We ran a dielectric-dependent hybrid + SOC on the β-Ga<sub>1.75</sub>In<sub>0.25</sub>O<sub>3</sub>/β-Ga<sub>2</sub>O<sub>3</sub> interface grown on β-Ga<sub>2</sub>O<sub>3</sub>(−201) (remark: this method failed a lab check: barrier for holes) and found that its band offset VBM(first layer) − VBM(second layer) is 0.145 eV. We ran a dielectric-dependent hybrid + SOC on AgTaO3/PbHf0.25Ge0.75O3 on PbHf0.25Ge0.75O3(001) and found that its band offset VBM(first layer) − VBM(second layer) is -0.138 eV, its calculated bandgap of the first layer is 3.29 eV and its calculated bandgap of the second layer is 3.11 eV. We ran HSE06 + SOC on the ZnO/Mg<sub>0.0625</sub>Cd<sub>0.125</sub>Zn<sub>0.8125</sub>O interface grown on ZnO(10−10) (remark: this method failed a lab check: barrier for holes) and found that its band offset VBM(first layer) − VBM(second layer) is -0.0288 eV. When the GaN/In<sub>0.3125</sub>Al<sub>0.1875</sub>Ga<sub>0.5</sub>N interface grown on In<sub>0.25</sub>Ga<sub>0.75</sub>N(0001) is calculated with HSE06 + SOC (remark: this method failed a lab check: barrier for holes), the band offset VBM(first layer) − VBM(second layer) is -0.0282 eV. When KNbO3/Sr0.5Ca0.5HfO3 on CaZrO3(001) is calculated with a dielectric-dependent hybrid + SOC, the band offset VBM(first layer) − VBM(second layer) is 0.510 eV, the calculated bandgap of the first layer is 2.87 eV and the calculated bandgap of the second layer is 6.48 eV. When the SrSn<sub>0.5</sub>Hf<sub>0.5</sub>O<sub>3</sub>/LaScO<sub>3</sub> interface grown on LaScO<sub>3</sub>(001) is calculated with a dielectric-dependent hybrid + SOC, the band offset VBM(first layer) − VBM(second layer) is -0.657 eV, the calculated bandgap of the first layer is 6.80 eV and the calculated bandgap of the second layer is 6.17 eV. We ran a dielectric-dependent hybrid + SOC on the KTaO<sub>3</sub>/SrSnO<sub>3</sub> interface grown on SrSnO<sub>3</sub>(001) and found that its band offset VBM(first layer) − VBM(second layer) is 0.499 eV, its calculated bandgap of the first layer is 3.66 eV and its calculated bandgap of the second layer is 4.28 eV. When the Zn<sub>0.375</sub>Cd<sub>0.625</sub>S<sub>0.0625</sub>Se<sub>0.9375</sub>/Al<sub>0.125</sub>Ga<sub>0.875</sub>As<sub>0.5</sub>Sb<sub>0.5</sub> interface grown on ZnS<sub>0.25</sub>Te<sub>0.75</sub>(110) is calculated with HSE06 + SOC, the band offset VBM(first layer) − VBM(second layer) is -1.27 eV, the calculated bandgap of the first layer is 1.66 eV and the calculated bandgap of the second layer is 0.855 eV.